DFT results

r2SCAN gives Sc2ZnSb4 (scandium zinc antimonide) (space group P-4m2) ((001)-plane biaxial strain: +1.6%) a relative change in the (001) interplanar spacing of -2.295 %.
PBEsol gives Ti2VSi2C5 (space group P3m1) ((11-20)-plane biaxial strain: +3%) a unit cell dimension a of 3.236 Å, a unit-cell parameter c of 13.54 Å, a mass density of 3.649 g/cc, an average nearest-neighbor distance of 1.944 Å, a min. V–1NN distance of 1.956 Å and a longest V–X distance (X = first-shell neighbor) of 1.992 Å.
r2SCAN predicts that D019 Fe3Ga (space group P63/mmc) (-2% biaxial strain in the (0001) plane) (remark: doubtful: the average over energy may be far from the value at the Fermi level itself, and can even change the other way) has a density of electronic states g(E) within roughly 0.2 eV on either side of the Fermi level of 0.451 states/eV per atom.
HLE16 predicts that Cd6S5Se (space group R3m) has a mh* (harmonic average over directions) of 0.707 m0.
PBEsol gives the Fe-Pd-Pt compound FePd4Pt4 (space group C2/m) a cell volume per atom of 14.5 Å³ per atom.
r2SCAN predicts that Be2CdZn2Se5 (beryllium cadmium zinc selenide) (space group I-4m2) has an electron effective mass m* of 0.18 m0.
HSE06 gives Ba2Pd6GaAs (barium palladium gallium arsenide) (space group R-3m) a heat of formation of -0.85 eV per atom.
TASK gives SnPb3Se3Te (space group Amm2) ((001)-plane biaxial strain: -1%) a strong-absorption onset (α = 10 μm⁻¹) of 1.784 eV, an optical reflectivity at a wavelength of 589 nm of 46.60 %, a refractive index at a wavelength of 589 nm of 5.008, an imaginary part of the refractive index at 589 nm of 1.191, a refractive index at a wavelength of 193 nm of 0.700 and an imaginary part of the refractive index at 193 nm of 1.648.
PBEsol gives orthorhombic SnTi3 ((001)-plane biaxial strain: -1.5%) a density of electronic states g(E) within roughly 0.2 eV on either side of the Fermi level of 0.943 states/eV per atom, a strain-induced change in total energy of 6.047 meV per atom and a mean in-plane normal stress in the tension-positive convention of -3.882 GPa.
PBEsol predicts that MgZr4N5 (magnesium zirconium nitride) (space group Immm) has a cell volume per atom of 11.6 Å³ per atom.
rVV10 gives CH4N2S (thiocarbamide) (space group P2_1/c) a computed minimum vertical band gap of 4.071 eV.
HISS gives C4H5NO4S (space group P-1) (+1% biaxial strain in the (100) plane) a computed minimum vertical band gap of 5.471 eV.